Formula & Space group & Functional & Capacity on filling it with Li [mAh/g] \\
\hline
Ni₇Na₂O₁₄ & P-1 & r2SCAN+U & 39 \\
Ni9O10 & P-1 & derived from the filling of voids (a learned potential's choice of filling) & 39 \\
TbVO3 & Pnma & r2SCAN+U & 101 \\